Simulation summary

Q: What does HSE06 hybrid DFT give for HfCrAg (space group P4/nmm)?
A: The density of states within about 0.2 eV of the Fermi level is 0.396 states/eV per atom.